r2SCAN run on lanthanum yttrium scandium oxide (La2YScO6) [R3, rhombohedral] (remark: doubtful: it includes the strain energy of another functional's geometry) finished: ΔEf = -3.8 eV/atom
WC run on w-BN [P63mc] (remark: doubtful: it includes the strain energy of another functional's geometry) finished: ΔEf = -1.3 eV/atom; vs experiment: formation enthalpy -262 kJ/mol (w-BN (wurtzitic), 298 K, derived from measured w-BN to h-BN transformation enthalpy, differential scanning calorimetry)